Computed values

Formula  Space group  Case  Functional  Remark  Result
NbRh$_{3}$  Pm-3m, #221  -  vdW-DF-cx  -  electronic density of states near the Fermi level (within about 0.4 eV) 0.637 states/eV per atom
L12 NbRu$_{3}$  Pm-3m, #221  substitutional germanium impurity at the niobium site (Ge$_{\mathrm{Nb}}$), dopant: Ge, 12.5%  r²SCAN  -  electronic density of states near the Fermi level (within about 0.4 eV) 1.050 states/eV per atom
NiCu5Al2  Fddd  -  r²SCAN  -  electronic density of states near the Fermi level (within about 0.4 eV) 0.359 states/eV per atom
K$_{2}$NbRuO$_{6}$  Fm-3m, #225  -  r²SCAN  -  electronic density of states near the Fermi level (within about 0.4 eV) 0.498 states/eV per atom
MgPt$_{7}$Sb$_{2}$P$_{2}$  C2/m, #12  substitutional tin impurity at the antimony site (Sn$_{\mathrm{Sb}}$), 1 out of 8  PBEsol  -  electronic density of states near the Fermi level (within about 0.4 eV) 0.392 states/eV per atom
LiBa$_{2}$RuO$_{6}$  Fm-3m, #225  -  HSE06  -  electronic density of states near the Fermi level (within about 0.4 eV) 0.289 states/eV per atom; spin polarisation of the electronic states near the Fermi level 98.85 %; highest spin magnetic moment among all atomic sites 0.675 Bohr magnetons
Zr$_{3}$SnTe$_{8}$  P6$_{3}$mc, #186  neutral interstitial argon (Ar$_{\mathrm{i}}$), calculated in a cell of 24 atoms  optB88-vdW  -  electronic density of states near the Fermi level (within about 0.4 eV) 0.430 states/eV per atom
MgGa$_{3}$  Pm-3m, #221  neutral native gallium interstitial (Ga$_{\mathrm{i}}$), calculated in a cell of 32 atoms  HSE12s  doubtful  electronic density of states near the Fermi level (within about 0.4 eV) 0.317 states/eV per atom
Li2MgIr  P-43m  Cd substituting for Mg (next to 4 Ir, 4 Li and 6 Mg), 1 in 8  HSE06  -  electronic density of states near the Fermi level (within about 0.4 eV) 0.259 states/eV per atom
LaZnSi  I-4m2, #119  neutral lanthanum monovacancy (V$_{\mathrm{La}}$) (next to 8 Si and 4 Zn), calculated in a cell of 30 atoms  r²SCAN  -  electronic density of states near the Fermi level (within about 0.4 eV) 0.496 states/eV per atom
Ba$_{2}$Pd$_{6}$BAs  C2/m, #12  neutral palladium monovacancy (V$_{\mathrm{Pd}}$), calculated in a cell of 30 atoms  r²SCAN  -  electronic density of states near the Fermi level (within about 0.4 eV) 0.461 states/eV per atom
SrZn4Ge3  P4/mmm  neutral Zn interstitial, 32-atom cell  PBEsol  -  electronic density of states near the Fermi level (within about 0.4 eV) 0.237 states/eV per atom